Ni2InSb in Immm, at 8 GPa / rSCAN / DOS within ~0.2 eV of EF: 0.465 states/eV per atom / average Fermi velocity: 4.719 10⁵ m/s